Within PBEsol, tetragonal rubidium technetium oxide Rb3TcO4 (I-42m, No. 121) (+2% uniaxial deformation along [100]) is found to have an atomic volume of 20.8 Å³ per atom. InAl2NSb2 (Cm) was studied in PET-OMat-S (machine-learned potential), where its atomic volume equals 23.7 Å³ per atom. orthorhombic Gd-Cu compound GdCu2 (Imma, No. 74) was studied in r²SCAN, where its atomic volume equals 17.9 Å³ per atom. Cd3N2 (P-3m1) was studied in r²SCAN, where its atomic volume equals 15.3 Å³ per atom.